First-principles data

Q: What does PBEsol give for NbMn (Pm-3m)?
A: The electronic density of states near the Fermi level (within about 0.4 eV) is 0.498 states/eV per atom.

Q: What does PBEsol give for Ag₃S₄Zr (P4̄3m, no. 215)?
A: The electronic density of states near the Fermi level (within about 0.4 eV) is 0.715 states/eV per atom.

Task: estimate the rev-vdW-DF2 result for β1-AlCu₃.
Answer: electronic density of states near the Fermi level (within about 0.4 eV) 0.271 states/eV per atom

Task: estimate the HSE06 result for a neutral Ru vacancy (next to 6 Hf and 2 Nb) in Hf5NbRu6 (Immm) (24-atom cell).
Answer: electronic density of states near the Fermi level (within about 0.4 eV) 0.212 states/eV per atom

Q: What does r2SCAN+SOC give for the neutral H interstitial (Hᵢ) in NbSi₆Ti₂ (C222, no. 21) (periodic cell with 36 atoms)?
A: The electronic density of states near the Fermi level (within about 0.4 eV) is 0.278 states/eV per atom.

Task: estimate the HSE06 result for a neutral Ga vacancy (next to 2 Ga and 4 Zn) in Zn3Ga5 (R-3m) (32-atom cell).
Answer: electronic density of states near the Fermi level (within about 0.4 eV) 0.311 states/eV per atom

Q: What does rev-vdW-DF2 give for a neutral La-on-Zn antisite in La4CuZn (P4/mmm) (24-atom cell)?
A: The electronic density of states near the Fermi level (within about 0.4 eV) is 1.282 states/eV per atom.

Q: What does PBEsol give for MgHfSb (Fmmm)?
A: The electronic density of states near the Fermi level (within about 0.4 eV) is 0.437 states/eV per atom, the G_Hill is 38.43 GPa, the VRH-averaged elastic modulus E is 98.63 GPa, the polycrystalline Poisson's ratio ν (Hill average) is 0.283, the longitudinal wave velocity of the polycrystalline aggregate is 3.986 km/s and the polycrystalline transverse sound velocity is 2.192 km/s.

Task: estimate the r2SCAN+SOC result for Pt₂RhZn (Cmmm, no. 65).
Answer: electronic density of states near the Fermi level (within about 0.4 eV) 0.723 states/eV per atom

Q: What does PBEsol give for a neutral Cu-on-Ag antisite in CaAgCu4 (F-43m) (24-atom cell)?
A: The electronic density of states near the Fermi level (within about 0.4 eV) is 0.418 states/eV per atom.

Q: What does PBEsol give for Ca₃Cu₈Ga₃ (P1̄, no. 2)?
A: The electronic density of states near the Fermi level (within about 0.4 eV) is 0.419 states/eV per atom.

Task: estimate the r2SCAN+rVV10 result for a neutral Ga monovacancy (V_Ga) (9-fold site) in Ga₃LaMg₄ (P4/mmm, no. 123) (periodic cell with 32 atoms).
Answer: electronic density of states near the Fermi level (within about 0.4 eV) 0.370 states/eV per atom

Task: estimate the SCAN result for Hf replacing Ca (Hf_Ca) in AlAu₂Ca (P6₃/mmc, no. 194) (substitution level 1/8).
Answer: electronic density of states near the Fermi level (within about 0.4 eV) 0.352 states/eV per atom

Q: What does r2SCAN+rVV10 give for Zn replacing Mn (Zn_Mn) in Mn₂Pd₉Y (P4/mmm, no. 123) (substitution level 1/4) (remark: not the ground state)?
A: The electronic density of states near the Fermi level (within about 0.4 eV) is 0.732 states/eV per atom, the near-E_F spin polarization is -8.53 %, the total spin moment m_s of the cell is 14.18 μ_B and the max. atomic spin moment m_s is 4.287 μ_B.

Task: estimate the MGGAC result for a neutral Pd vacancy (next to 4 In and 8 Pd) in Pd5AuIn2 (I4/mmm) (32-atom cell) (remark: doubtful).
Answer: electronic density of states near the Fermi level (within about 0.4 eV) 0.381 states/eV per atom

Task: estimate the MS1 result for Cr₃Cu₂SbSe₈ (R3̄m, no. 166).
Answer: electronic density of states near the Fermi level (within about 0.4 eV) 0.283 states/eV per atom, near-E_F spin polarization 13.67 % and max. atomic spin moment m_s 2.904 μ_B